Relaxed structures from a DFT study of an O vacancy near the interface of orthorhombic Hf0.5Zr0.5O2(100) on amorphous Al2O3

They can include metastable forms and reference structures, such as a clean host or a free molecule. Learned potentials proposed many of the starting structures, and made any amorphous part.

A periodic cell (Al54Hf25O180Zr25, charge +1, net moment 1 μB), relaxed in r2SCAN:
284
Lattice="11.3069 0 0 0.0483 11.343 0 0 0 24.4208" pbc="T T T"
O 7.114 3.957 0.027
O 6.205 1.593 0.082
O 3.622 8.19 0.112
O 7.501 8.731 0.141
O 4.487 10.79 0.097
O 1.385 3.415 0.159
O 4.704 4.495 0.242
O 8.62 6.138 0.167
O 10.076 10.099 0.375
O 9.01 2.191 0.51
O 11.132 6.463 0.518
O 1.815 10.992 0.526
Zr 6.437 11.083 0.921
Zr 1.915 1.655 1.127
Zr 8.868 4.263 1.134
Zr 4.139 6.398 1.055
Zr 11.097 8.339 1.212
Hf 1.076 5.074 1.406
Hf 9.884 0.631 1.538
Hf 5.546 3.034 1.454
Hf 7.545 7.234 1.516
Hf 3.258 9.742 1.456
O 3.791 1.831 1.808
O 8.178 10.962 1.972
O 10.647 4.061 2.08
O 1.551 8.595 2.053
O 5.899 6.252 2.307
O 9.45 7.928 2.42
O 0.418 1.149 2.493
O 2.795 5.645 2.526
O 5.1 10.211 2.47
O 7.307 3.425 2.56
O 6.071 1.221 2.7
O 3.87 8.002 2.741
O 1.632 3.401 2.779
O 8.361 5.682 2.801
O 10.594 10.276 2.846
O 0.381 6.398 3.107
O 7.114 8.563 3.123
O 2.651 10.942 3.122
O 9.398 1.767 3.222
O 4.881 3.96 3.215
Zr 4.358 0.644 3.716
Zr 8.818 9.687 3.696
Zr 11.145 2.901 3.778
Zr 2.108 7.447 3.766
Zr 6.596 5.133 3.865
Hf 7.56 1.848 4.069
Hf 3.071 4.077 4.102
Hf 9.894 6.369 4.061
Hf 5.342 8.66 4.091
Hf 0.811 10.914 4.089
O 3.175 2.027 4.626
O 0.944 8.872 4.637
O 7.727 11.134 4.632
O 9.995 4.346 4.67
O 5.539 6.633 4.868
O 0.15 1.286 5.134
O 2.432 5.834 5.135
O 9.226 8.105 5.092
O 4.698 10.388 5.122
O 6.936 3.537 5.196
O 5.797 1.311 5.369
O 1.305 3.563 5.413
O 8.087 5.84 5.401
O 3.541 8.134 5.353
O 10.368 10.378 5.423
O 8.841 2.03 5.838
O 4.353 4.306 5.842
O 11.134 6.574 5.809
O 6.64 8.876 5.809
O 2.092 11.082 5.837
Zr 1.949 1.791 6.411
Zr 8.73 4.083 6.416
Zr 4.131 6.373 6.377
Zr 11.042 8.648 6.396
Zr 6.515 10.917 6.392
Hf 9.982 0.611 6.724
Hf 5.493 2.878 6.748
Hf 0.932 5.139 6.74
Hf 7.854 7.479 6.66
Hf 3.274 9.705 6.735
O 3.785 1.721 7.303
O 10.547 4.023 7.331
O 1.568 8.564 7.287
O 8.326 10.802 7.312
O 0.454 1.105 7.744
O 2.708 5.638 7.725
O 7.266 3.402 7.793
O 9.557 7.945 7.752
O 5.059 10.192 7.806
O 6.148 1.151 8.039
O 8.316 5.742 7.98
O 3.943 7.914 7.954
O 10.663 10.193 8.029
O 1.589 3.38 8.062
O 7.168 8.458 8.411
O 9.402 1.747 8.489
O 4.891 3.997 8.479
O 0.37 6.291 8.467
O 2.692 10.792 8.496
Zr 2.131 7.378 9.014
Zr 4.394 0.575 9.062
Zr 11.1 2.847 9.076
Zr 6.627 5.093 9.091
Zr 8.851 9.702 9.091
Hf 0.831 10.814 9.304
Hf 7.614 1.831 9.433
Hf 3.085 3.996 9.368
Hf 9.868 6.371 9.352
Hf 5.406 8.581 9.385
O 5.387 6.528 9.739
O 3.186 1.964 9.938
O 0.943 8.801 9.911
O 10.027 4.35 9.982
O 7.711 11.162 9.962
O 2.442 5.721 10.25
O 0.187 1.177 10.324
O 6.996 3.558 10.397
O 9.307 8.089 10.404
O 4.747 10.321 10.509
O 8.064 5.864 10.574
O 3.543 8.051 10.638
O 10.3 10.421 10.629
O 5.734 1.337 10.724
O 1.295 3.474 10.734
O 6.814 8.889 10.97
O 8.89 2.006 11.172
O 4.377 4.231 11.208
O 11.112 6.585 11.178
O 2.115 10.908 11.187
Zr 1.879 1.543 11.553
Zr 4.099 6.268 11.636
Zr 8.635 4.155 11.698
Zr 11.07 8.744 11.652
Zr 6.516 10.855 11.716
Hf 0.809 5.05 11.913
Hf 7.891 7.417 11.967
Hf 3.399 9.529 12.109
Hf 10.011 0.606 12.188
Hf 5.342 2.737 12.231
O 5.911 6.846 12.307
O 10.46 4.109 12.667
O 2.37 5.92 12.741
O 8.448 10.678 12.709
O 3.429 1.975 12.767
O 1.516 8.525 12.78
O 0.391 1.63 12.956
O 7.1 3.393 12.995
O 8.327 5.716 13.123
O 9.682 8.086 13.13
O 11.13 10.353 13.106
O 6.114 0.919 13.223
O 5.211 9.788 13.163
O 3.822 7.704 13.421
O 7.385 8.268 13.822
O 9.421 1.973 13.919
O 1.369 3.875 13.912
Al 5.629 7.804 13.882
O 2.876 10.446 13.889
Al 10.971 2.97 13.97
O 4.419 3.813 14.123
Al 2.116 7.162 14.055
Al 8.674 9.512 14.091
Al 2.898 2.909 14.192
Al 1.205 9.924 14.199
Al 7.918 2.735 14.394
O 0.318 6.369 14.456
Al 10.19 7.362 14.745
Al 7.687 5.751 14.771
O 5.932 6.094 14.775
Al 6.401 0.346 14.859
Al 4.209 9.959 15.016
Al 4.481 5.183 15.197
O 1.588 8.431 15.286
O 7.779 10.563 15.269
O 8.094 4.151 15.442
Al 0.968 4.966 15.411
O 2.763 5.826 15.353
O 10.042 9.065 15.396
O 6.979 1.833 15.52
O 5.266 8.533 15.481
O 2.346 2.112 15.556
O 10.807 3.871 15.6
O 0.773 10.989 15.632
O 8.928 6.619 15.742
O 5.057 11.334 15.806
Al 1.654 0.913 16.514
O 3.228 9.952 16.527
Al 11.011 9.981 16.59
Al 9.376 3.993 16.681
O 4.449 4.893 16.948
Al 6.113 8.155 16.994
Al 2.208 8.65 16.953
Al 8.203 10.315 16.97
Al 7.317 2.001 17.216
O 1.166 5.245 17.225
O 9.069 2.333 17.292
O 7.852 8.638 17.328
O 6.648 6.463 17.412
O 9.808 10.912 17.446
Al 2.926 5.672 17.477
Al 4.333 11.013 17.497
O 0.462 1.401 17.75
Al 8.555 6.897 17.677
O 7.286 0.303 17.759
O 3.098 7.394 17.766
O 0.716 9.187 17.811
O 2.788 0.653 17.861
Al 5.936 4.872 17.916
O 5.34 9.431 17.914
O 6.435 3.225 17.955
O 8.979 5.091 18
Al 10.106 1.206 18.218
O 10.327 7.168 18.258
Al 0.215 5.869 18.601
O 5.049 0.28 19.024
Al 1.636 1.108 19.176
O 3.106 5.363 19.298
Al 0.038 8.355 19.306
Al 6.892 0.11 19.476
O 1.214 7.02 19.488
Al 4.992 9.252 19.603
O 1.661 2.864 19.742
O 5.843 4.972 19.679
O 7.968 6.829 19.724
O 10.181 2.126 19.777
O 10.842 4.755 19.784
Al 3.056 7.263 19.757
O 3.211 9.227 19.831
O 4.983 7.51 19.869
O 8.76 0.183 20.024
Al 9.029 5.152 19.963
O 0.518 11.205 19.973
O 9.821 8.919 20.141
Al 3.043 3.897 20.237
O 4.436 2.844 20.305
O 8.107 3.713 20.32
Al 4.43 1.092 20.448
O 6.795 1.637 20.37
Al 0.069 3.216 20.411
Al 6.257 3.391 20.435
Al 6.292 6.487 20.354
O 6.427 10.011 20.357
O 2.747 0.57 20.522
Al 8.585 1.987 20.64
Al 2.048 10.261 20.745
Al 10.241 10.61 20.659
O 0.818 8.959 20.972
Al 8.894 7.715 21.141
O 9.303 6.011 21.574
O 3.032 7.188 21.804
O 2.511 4.306 21.935
O 5.002 0.308 21.965
O 0.203 2.769 22.121
O 6.393 6.279 22.095
O 7.74 8.716 22.063
Al 6.321 10.304 22.103
O 6.191 3.539 22.262
O 8.719 2.077 22.413
O 0.461 6.363 22.442
Al 0.273 8.123 22.406
O 2.779 10.114 22.419
O 10.288 10.587 22.411
Al 2.124 5.913 22.639
O 5.293 8.909 22.573
Al 3.586 8.567 22.801
Al 1.784 2.989 22.907
O 9.87 8.004 22.916
Al 3.642 0.152 23.106
Al 6.582 7.795 23.135
Al 7.24 2.503 23.346
Al 10.054 6.018 23.291
O 2.733 1.615 23.393
Al 10.176 2.479 23.421
Al 6.045 4.989 23.401
Al 8.851 9.602 23.403
O 7.437 10.891 23.376
O 10.034 4.241 23.773
O 0.82 8.952 23.826
Al 0.252 10.693 23.809
O 11.156 1.109 24.225
O 2.42 5.846 24.371
O 5.942 6.686 24.371

A periodic cell (Al54Hf25O180Zr25), relaxed in r2SCAN:
284
Lattice="11.3069 0 0 0.0483 11.343 0 0 0 24.4208" pbc="T T T"
O 7.112 3.959 0.039
O 6.2 1.593 0.086
O 3.622 8.184 0.118
O 7.513 8.708 0.126
O 4.485 10.778 0.096
O 1.386 3.409 0.159
O 4.698 4.487 0.233
O 8.621 6.126 0.16
O 10.081 10.084 0.378
O 8.989 2.178 0.495
O 11.131 6.453 0.511
O 1.815 10.986 0.523
Zr 6.428 11.091 0.937
Zr 1.914 1.65 1.134
Zr 8.869 4.256 1.142
Zr 4.142 6.391 1.061
Zr 11.106 8.323 1.229
Hf 1.078 5.07 1.415
Hf 9.879 0.62 1.543
Hf 5.544 3.038 1.462
Hf 7.549 7.223 1.513
Hf 3.256 9.735 1.467
O 3.79 1.827 1.801
O 8.174 10.954 1.963
O 10.653 4.041 2.068
O 1.557 8.593 2.064
O 5.915 6.206 2.271
O 9.444 7.924 2.409
O 0.418 1.14 2.491
O 2.799 5.638 2.526
O 5.097 10.21 2.469
O 7.313 3.413 2.559
O 6.069 1.217 2.699
O 1.635 3.399 2.782
O 8.369 5.673 2.793
O 3.872 7.996 2.75
O 10.588 10.269 2.851
O 0.377 6.408 3.094
O 7.105 8.548 3.117
O 2.65 10.945 3.12
O 9.398 1.759 3.215
O 4.881 3.948 3.22
Zr 4.357 0.644 3.725
Zr 8.816 9.664 3.709
Zr 11.15 2.893 3.783
Zr 2.119 7.426 3.799
Zr 6.602 5.128 3.872
Hf 7.564 1.84 4.073
Hf 3.072 4.087 4.116
Hf 9.889 6.369 4.071
Hf 5.339 8.656 4.101
Hf 0.81 10.9 4.096
O 3.178 2.025 4.625
O 0.956 8.866 4.647
O 7.718 11.118 4.625
O 10.003 4.337 4.66
O 5.52 6.626 4.798
O 0.151 1.276 5.13
O 2.413 5.818 5.129
O 9.224 8.096 5.078
O 4.688 10.391 5.12
O 6.946 3.527 5.191
O 5.801 1.311 5.37
O 1.31 3.549 5.413
O 8.103 5.83 5.386
O 3.572 8.112 5.391
O 10.364 10.371 5.425
O 8.847 2.021 5.83
O 4.357 4.304 5.846
O 11.136 6.565 5.807
O 6.622 8.865 5.822
O 2.094 11.079 5.835
Zr 1.957 1.785 6.413
Zr 8.738 4.087 6.419
Zr 4.258 6.362 6.448
Zr 11.009 8.63 6.401
Zr 6.51 10.914 6.395
Hf 9.984 0.613 6.724
Hf 0.966 5.144 6.728
Hf 7.758 7.422 6.709
Hf 3.262 9.69 6.737
Hf 5.508 2.892 6.752
O 3.792 1.719 7.298
O 10.569 3.999 7.311
O 1.544 8.571 7.292
O 8.323 10.816 7.309
O 0.459 1.103 7.741
O 2.734 5.646 7.725
O 7.282 3.384 7.791
O 9.534 7.939 7.76
O 5.054 10.188 7.799
O 6.15 1.145 8.037
O 8.392 5.704 7.988
O 3.91 7.935 7.995
O 10.66 10.194 8.028
O 1.604 3.383 8.058
O 9.409 1.749 8.49
O 4.893 3.978 8.492
O 0.375 6.284 8.457
O 7.183 8.488 8.452
O 2.69 10.797 8.497
Zr 6.61 5.149 9.023
Zr 2.119 7.378 9.015
Zr 4.393 0.574 9.051
Zr 11.104 2.858 9.063
Zr 8.857 9.711 9.082
Hf 9.873 6.391 9.348
Hf 0.83 10.818 9.3
Hf 7.609 1.849 9.424
Hf 3.089 4.003 9.368
Hf 5.399 8.565 9.379
O 5.364 6.527 9.782
O 3.189 1.962 9.934
O 0.935 8.807 9.915
O 10.05 4.363 9.988
O 7.716 11.168 9.968
O 0.194 1.183 10.319
O 2.434 5.723 10.255
O 6.996 3.568 10.383
O 9.306 8.108 10.417
O 4.744 10.32 10.508
O 8.062 5.884 10.556
O 10.306 10.433 10.632
O 5.734 1.337 10.713
O 1.302 3.474 10.73
O 3.526 8.053 10.664
O 6.793 8.886 10.997
O 8.896 2.017 11.168
O 4.358 4.231 11.219
O 11.119 6.601 11.182
O 2.114 10.908 11.193
Zr 1.885 1.548 11.545
Zr 4.096 6.27 11.646
Zr 8.624 4.166 11.667
Zr 11.068 8.754 11.653
Zr 6.52 10.855 11.702
Hf 0.803 5.054 11.899
Hf 7.888 7.421 11.963
Hf 3.4 9.536 12.11
Hf 10.014 0.614 12.177
Hf 5.352 2.742 12.204
O 5.909 6.84 12.326
O 10.457 4.117 12.664
O 2.355 5.926 12.746
O 8.45 10.679 12.706
O 3.437 1.977 12.761
O 1.513 8.534 12.792
O 0.392 1.635 12.949
O 7.1 3.399 12.986
O 8.328 5.718 13.114
O 9.684 8.089 13.138
O 11.123 10.359 13.117
O 6.121 0.921 13.213
O 5.209 9.792 13.185
O 3.82 7.705 13.438
O 7.39 8.266 13.831
O 9.425 1.973 13.919
O 1.372 3.872 13.918
Al 5.632 7.806 13.888
O 2.875 10.451 13.896
Al 10.969 2.976 13.957
O 4.419 3.821 14.123
Al 2.112 7.168 14.057
Al 8.68 9.514 14.084
Al 2.906 2.909 14.184
Al 1.206 9.925 14.197
Al 7.919 2.735 14.378
O 0.316 6.373 14.472
Al 10.188 7.363 14.749
Al 6.406 0.341 14.844
Al 7.688 5.751 14.759
O 5.936 6.095 14.789
Al 4.219 9.958 15.006
Al 4.482 5.185 15.199
O 1.585 8.434 15.294
O 7.788 10.563 15.267
O 8.094 4.151 15.431
Al 0.971 4.964 15.409
O 2.762 5.827 15.362
O 10.041 9.063 15.409
O 6.989 1.825 15.509
O 5.274 8.532 15.489
O 2.37 2.104 15.552
O 10.808 3.872 15.596
O 0.778 10.988 15.637
O 8.926 6.613 15.744
O 5.069 11.33 15.806
Al 1.668 0.91 16.507
O 3.24 9.947 16.525
Al 11.021 9.975 16.593
Al 9.373 3.998 16.668
O 4.451 4.893 16.952
Al 6.12 8.154 16.997
Al 2.216 8.649 16.954
Al 8.216 10.312 16.965
Al 7.323 1.994 17.203
O 1.169 5.234 17.228
O 9.076 2.335 17.277
O 7.859 8.638 17.333
O 6.651 6.464 17.424
O 9.82 10.914 17.45
Al 2.927 5.668 17.474
Al 4.344 11.008 17.493
O 0.478 1.407 17.743
Al 8.558 6.892 17.678
O 7.302 0.3 17.761
O 3.096 7.39 17.772
O 0.724 9.182 17.817
O 2.794 0.643 17.859
O 6.442 3.224 17.928
Al 5.941 4.867 17.914
O 5.345 9.426 17.922
O 8.981 5.086 17.998
Al 10.122 1.217 18.192
O 10.333 7.16 18.258
Al 0.217 5.858 18.601
O 5.058 0.293 19.012
Al 1.645 1.097 19.173
O 3.108 5.354 19.299
Al 0.044 8.347 19.309
Al 6.894 0.104 19.476
O 1.215 7.007 19.492
Al 4.992 9.235 19.608
O 1.664 2.852 19.744
O 5.853 4.958 19.678
O 7.976 6.823 19.723
O 10.179 2.105 19.767
O 10.844 4.738 19.779
Al 3.057 7.251 19.763
O 3.214 9.215 19.834
O 4.986 7.494 19.87
Al 9.033 5.142 19.962
O 0.524 11.198 19.974
O 8.745 0.164 20.054
O 9.827 8.912 20.138
Al 3.043 3.889 20.241
O 4.439 2.841 20.317
O 8.113 3.701 20.317
Al 4.44 1.087 20.448
O 6.791 1.634 20.365
Al 0.067 3.198 20.408
Al 6.301 6.477 20.35
O 6.415 10.01 20.358
O 2.757 0.558 20.515
Al 6.263 3.386 20.456
Al 8.583 1.971 20.64
Al 2.052 10.253 20.748
Al 10.241 10.604 20.662
O 0.824 8.949 20.973
Al 8.903 7.708 21.146
O 9.31 5.999 21.57
O 3.036 7.18 21.807
O 2.508 4.3 21.936
O 5.003 0.302 21.967
O 0.203 2.756 22.117
O 6.407 6.268 22.088
O 7.74 8.714 22.052
Al 6.324 10.299 22.108
O 6.209 3.529 22.274
O 8.725 2.067 22.408
O 0.464 6.355 22.439
Al 0.275 8.116 22.409
O 2.782 10.105 22.419
O 10.298 10.578 22.413
Al 2.126 5.907 22.645
O 5.294 8.9 22.568
Al 3.589 8.56 22.809
Al 1.782 2.982 22.91
O 9.869 7.996 22.902
Al 3.643 0.146 23.11
Al 6.587 7.788 23.128
Al 10.057 6.006 23.294
O 2.73 1.607 23.386
Al 7.264 2.496 23.374
Al 10.176 2.468 23.422
Al 6.047 4.984 23.406
Al 8.851 9.593 23.41
O 7.438 10.883 23.381
O 10.033 4.228 23.77
O 0.822 8.939 23.831
Al 0.254 10.682 23.819
O 11.151 1.101 24.229
O 2.419 5.841 24.374
O 5.931 6.684 24.354

A periodic cell (Al54Hf25O180Zr25, charge +1, net moment 1 μB), relaxed in r2SCAN:
284
Lattice="11.3069 0 0 0.0483 11.343 0 0 0 24.4208" pbc="T T T"
O 6.235 1.511 0.104
O 1.395 3.428 0.134
O 4.724 4.568 0.138
O 8.51 6.213 0.145
O 3.465 8.185 0.055
O 4.481 10.774 0.083
O 7.564 8.824 0.231
O 8.98 2.197 0.419
O 5.876 7.008 0.444
O 10.07 10.156 0.364
O 11.069 6.484 0.522
O 1.797 11.011 0.484
Zr 6.488 10.991 0.926
Zr 3.994 6.406 0.98
Zr 1.927 1.671 1.1
Zr 8.808 4.322 1.078
Zr 11.071 8.392 1.19
Hf 5.573 3.012 1.413
Hf 0.995 5.071 1.393
Hf 3.214 9.754 1.407
Hf 9.91 0.7 1.506
Hf 7.541 7.275 1.691
O 3.79 1.878 1.768
O 10.614 4.016 2.024
O 1.499 8.604 2.046
O 8.207 11.137 1.982
O 5.064 10.231 2.431
O 0.45 1.175 2.471
O 7.374 3.316 2.517
O 2.773 5.666 2.48
O 9.488 7.94 2.477
O 6.027 1.24 2.729
O 3.805 8.053 2.67
O 1.627 3.438 2.763
O 8.445 5.666 2.766
O 10.644 10.295 2.809
O 7.187 8.897 2.963
O 4.871 4.059 3.059
O 0.398 6.36 3.118
O 2.648 10.981 3.07
O 9.457 1.773 3.227
O 5.953 6.786 3.382
Zr 4.345 0.651 3.721
Zr 6.667 4.963 3.736
Zr 8.909 9.72 3.71
Zr 11.159 2.912 3.765
Zr 2.115 7.432 3.758
Hf 5.393 8.731 3.904
Hf 7.606 1.769 4.043
Hf 3.08 4.11 4.062
Hf 9.904 6.389 4.082
Hf 0.846 10.928 4.076
O 3.251 2.094 4.62
O 10.049 4.362 4.668
O 1.052 8.89 4.662
O 7.77 11.116 4.654
O 0.196 1.293 5.116
O 6.992 3.456 5.143
O 2.437 5.823 5.118
O 9.245 8.125 5.095
O 4.677 10.384 5.085
O 8.102 5.83 5.34
O 3.808 7.981 5.319
O 5.823 1.262 5.384
O 1.356 3.558 5.405
O 10.418 10.382 5.404
O 4.53 4.409 5.674
O 6.628 8.796 5.685
O 8.902 2.025 5.813
O 11.151 6.588 5.809
O 2.152 11.101 5.806
Zr 1.964 1.791 6.408
Zr 8.756 4.082 6.381
Zr 11.032 8.643 6.41
Zr 6.52 10.858 6.37
Zr 4.157 6.308 6.503
Hf 10 0.616 6.715
Hf 5.522 2.866 6.698
Hf 0.929 5.133 6.713
Hf 7.794 7.433 6.664
Hf 3.296 9.652 6.682
O 6.082 6.283 7.099
O 1.588 8.532 7.241
O 3.8 1.77 7.29
O 10.583 3.982 7.298
O 8.34 10.804 7.288
O 0.471 1.105 7.732
O 7.258 3.403 7.725
O 2.712 5.63 7.709
O 9.548 7.947 7.758
O 5.052 10.173 7.759
O 6.149 1.143 8.026
O 8.448 5.677 7.96
O 3.894 7.937 8.01
O 10.684 10.19 8.014
O 1.609 3.384 8.066
O 4.879 4.04 8.397
O 0.381 6.282 8.447
O 7.166 8.518 8.398
O 2.703 10.789 8.44
O 9.408 1.753 8.477
Zr 4.394 0.566 9.029
Zr 6.64 5.158 8.973
Zr 2.111 7.384 9.031
Zr 11.111 2.861 9.065
Zr 8.859 9.71 9.072
Hf 9.886 6.389 9.345
Hf 0.851 10.831 9.285
Hf 7.61 1.84 9.407
Hf 3.114 3.974 9.373
Hf 5.403 8.574 9.387
O 5.39 6.53 9.775
O 3.197 1.944 9.934
O 0.939 8.817 9.888
O 10.072 4.365 9.993
O 7.71 11.165 9.954
O 2.465 5.711 10.226
O 0.196 1.188 10.306
O 7.024 3.596 10.306
O 9.309 8.109 10.403
O 8.066 5.889 10.53
O 4.746 10.324 10.482
O 10.308 10.438 10.611
O 5.741 1.349 10.722
O 1.315 3.469 10.741
O 3.532 8.046 10.659
O 6.796 8.888 10.975
O 8.88 2.015 11.158
O 4.375 4.207 11.199
O 11.141 6.606 11.164
O 2.116 10.908 11.165
Zr 1.87 1.543 11.552
Zr 4.103 6.258 11.63
Zr 11.063 8.759 11.64
Zr 8.611 4.161 11.652
Zr 6.515 10.86 11.703
Hf 0.787 5.04 11.907
Hf 7.883 7.418 11.949
Hf 3.393 9.528 12.103
Hf 9.998 0.608 12.168
Hf 5.319 2.72 12.24
O 5.908 6.835 12.316
O 10.435 4.108 12.662
O 2.359 5.907 12.73
O 8.444 10.673 12.686
O 3.412 1.966 12.781
O 1.509 8.526 12.774
O 0.37 1.631 12.943
O 7.084 3.391 12.971
O 8.314 5.71 13.095
O 9.675 8.081 13.107
O 5.199 9.789 13.149
O 11.122 10.355 13.095
O 6.114 0.918 13.23
O 3.815 7.695 13.424
O 7.381 8.266 13.812
O 9.395 1.961 13.918
O 1.346 3.869 13.911
Al 5.625 7.797 13.876
O 2.866 10.442 13.885
Al 10.94 2.966 13.962
Al 2.109 7.152 14.043
O 4.406 3.805 14.133
Al 8.663 9.514 14.071
Al 2.877 2.911 14.198
Al 1.197 9.914 14.187
Al 7.889 2.727 14.383
O 0.307 6.358 14.445
Al 7.679 5.733 14.744
Al 10.182 7.358 14.716
O 5.929 6.087 14.781
Al 6.382 0.359 14.872
Al 4.198 9.948 15.008
Al 4.482 5.173 15.21
O 7.767 10.574 15.242
O 1.573 8.418 15.277
O 8.081 4.141 15.438
Al 0.944 4.954 15.407
O 2.757 5.808 15.364
O 10.029 9.057 15.371
O 6.934 1.859 15.543
O 5.263 8.529 15.47
O 2.324 2.122 15.567
O 10.784 3.857 15.602
O 0.766 10.979 15.619
O 8.918 6.611 15.713
O 5.038 11.323 15.809
Al 1.629 0.909 16.509
O 3.214 9.933 16.52
Al 10.995 9.975 16.567
Al 9.355 3.968 16.691
Al 2.185 8.639 16.946
Al 8.185 10.311 16.937
O 4.455 4.896 16.967
Al 6.107 8.139 16.98
Al 7.274 2.01 17.249
O 1.14 5.25 17.218
O 9.029 2.321 17.329
O 7.845 8.63 17.294
O 6.648 6.46 17.422
O 9.785 10.9 17.406
Al 2.908 5.67 17.459
Al 4.309 10.984 17.495
Al 8.548 6.887 17.606
O 7.243 0.284 17.73
O 0.427 1.377 17.741
O 3.085 7.391 17.764
O 0.687 9.174 17.796
O 2.775 0.648 17.851
O 5.327 9.393 17.907
Al 5.915 4.906 17.984
O 8.952 5.098 17.992
O 6.412 3.233 18.063
Al 10.071 1.162 18.253
O 10.284 7.172 18.254
Al 0.183 5.876 18.587
O 5.032 0.196 19.045
Al 1.614 1.118 19.158
O 3.095 5.364 19.281
Al 11.309 8.352 19.296
Al 6.905 0.055 19.453
O 1.187 7.023 19.471
Al 4.992 9.248 19.598
O 1.655 2.882 19.709
Al 3.036 7.265 19.745
O 10.206 2.151 19.77
O 10.811 4.787 19.79
O 5.814 4.985 19.766
O 7.881 6.81 19.827
O 3.201 9.23 19.811
O 8.826 0.188 19.907
O 4.964 7.511 19.941
O 0.509 11.202 19.948
Al 8.991 5.173 19.979
O 4.434 2.804 20.248
Al 3.056 3.886 20.202
O 9.781 8.902 20.159
O 6.838 1.586 20.304
Al 6.27 3.321 20.328
O 8.103 3.707 20.297
Al 4.411 1.056 20.439
Al 0.073 3.253 20.395
O 6.47 9.954 20.353
O 2.721 0.581 20.508
Al 6.233 6.482 20.525
Al 8.609 1.99 20.597
Al 10.251 10.595 20.644
Al 2.034 10.268 20.717
O 0.789 8.975 20.947
Al 8.844 7.712 21.173
O 9.258 6.008 21.61
O 2.988 7.197 21.765
O 5.002 0.249 21.931
O 2.535 4.314 21.904
O 0.225 2.825 22.104
O 7.668 8.633 22.144
Al 6.321 10.226 22.102
O 6.22 3.335 22.193
O 6.223 6.24 22.339
O 8.789 2.042 22.355
O 0.423 6.386 22.424
Al 0.249 8.146 22.388
O 2.765 10.122 22.388
O 10.275 10.598 22.392
Al 2.08 5.917 22.58
O 5.281 8.869 22.657
Al 3.553 8.571 22.761
Al 1.809 2.999 22.887
O 9.853 8.03 22.916
Al 3.653 0.143 23.092
Al 5.988 4.717 23.269
Al 10.009 6.066 23.302
O 7.449 10.898 23.32
O 2.766 1.628 23.36
Al 7.341 2.34 23.372
Al 10.201 2.523 23.385
Al 6.562 7.784 23.368
Al 8.844 9.611 23.417
O 10.013 4.286 23.758
O 0.788 8.98 23.804
Al 0.24 10.728 23.78
O 11.176 1.153 24.186
O 2.36 5.838 24.32
O 7.103 3.872 24.374
